Computed values

formula & space group & system & method & remark & result \\
\hline
bare ZrN(100) following hydrogen adsorption, 4.8 × 10¹⁴ cm⁻² H added & - & removal of one surface atom as NH3(g), 0.84 nm² surface cell & r2SCAN+rVV10 & not checked against measurements; a rebuilt layer, which a real surface needn't reach; an upper bound & ΔE_rem (minimum over sites found, any ligands supplied by the surface) 3.21 eV \\
zinc-blende gallium phosphide & F-43m & Ir on the Ga site, ground-state structure at each charge state q & r2SCAN & the spin is unsure; not checked against measurements & ε(1+/0) − Ev 0.53 eV; pressure derivative of the (+1/0) level position above the valence-band maximum -13 meV/GPa; shift per unit pressure of the (+1/0) trap depth measured from the conduction band edge, EC − ET -6 meV/GPa \\
exchange reaction MoOF4(g) + TiCl4(g) → MoOClF3(g) + TiCl3F(g) & - & - & transition-state theory with Eckart tunneling on PW6B95-D3(BJ)//ωB97X-D3(BJ) & not checked against measurements; part of the path wasn't followed, so the barrier may be higher & log10 of the high-pressure-limit rate constant (cm³ molecule⁻¹ s⁻¹) at 100 °C -17.1; log10 of the high-pressure-limit rate constant (cm³ molecule⁻¹ s⁻¹) at 200 °C -16.5; log10 of the high-pressure-limit rate constant (cm³ molecule⁻¹ s⁻¹) at 300 °C -16.1; log10 of the high-pressure-limit rate constant (cm³ molecule⁻¹ s⁻¹) at 400 °C -15.8 \\
gold & Fm-3m & bismuth impurity atoms dissolved & RPBE on r2SCAN geometries & the same calculation in r2SCAN missed its lab check on differences between solutes & equilibrium vacancy-mechanism diffusion activation energy Q, measured from its lowest-energy site 0.54 eV \\